{"formula": "Gd2GeAt2", "sg": "P-3m1", "xc": "r²SCAN+rVV10", "separation of the two highest valence bands in the VBM spin channel [eV]": 0.00}
{"formula": "SiSF₂", "sg": "Pnna, orthorhombic", "xc": "r²SCAN+rVV10", "shortest Si–F bond length [Å]": 1.58, "shortest Si–S bond length [Å]": 2.12}
{"formula": "FrMnAtO₆", "sg": "P312, trigonal", "xc": "r²SCAN+U shifted to the HSE06 gap", "calculated excess of the optical onset over the energy gap [eV]": 0.24, "direct absorption onset at α = 10 μm⁻¹ [eV]": 3.20, "direct optical absorption coefficient α at λ = 589 nm [per μm]": 0.00, "maximum theoretical PV efficiency for a 0.5-micrometer-thick absorber (direct absorption only) [%]": 7.4}
{"formula": "C₁₁H₁₃CuNO₆", "sg": "P2₁, monoclinic", "xc": "HSE06", "max. abs. magnetic moment per Cu atom (within atomic spheres) [μ_B]": 0.75}
{"formula": "LaAu2GaAl", "sg": "I-4m2", "xc": "r2SCAN", "unscreened intraband plasma energy [eV]": 5.30, "smallest eigenvalue of the unscreened plasma frequency tensor [eV]": 4.25, "lowest volume plasmon energy E_p [eV]": 13.20, "LSPR quality factor −ε′/ε″ (λ = 633 nm)": 0.29, "total solar absorptance of an opaque surface [%]": 38, "T_lum (film thickness 10 nm) [%]": 27}
{"formula": "HfTiMoAu", "sg": "P4mm, tetragonal", "xc": "r2SCAN", "average volume of hafnium atoms by Bader partitioning [Å³]": 14.3, "average volume of titanium atoms by Bader partitioning [Å³]": 10.8, "average volume of molybdenum atoms by Bader partitioning [Å³]": 20.9, "average volume of gold atoms by Bader partitioning [Å³]": 24.0}
{"formula": "Zr₂TlC MAX phase", "xc": "r2SCAN", "partial DOS of Zr 4d states at E_F per eV and Zr atom": 0.42, "partial DOS of Tl 6s states at E_F per eV and Tl atom": 0.033, "partial DOS of Tl 6p states at E_F per eV and Tl atom": 0.16, "partial DOS of C 2p states at E_F per eV and C atom": 0.036}
{"formula": "ZnFe4F12", "sg": "C2/m", "xc": "r²SCAN+U", "ΔE_hull [meV atom⁻¹]": 56, "ρ_calc [g/cc]": 3.83}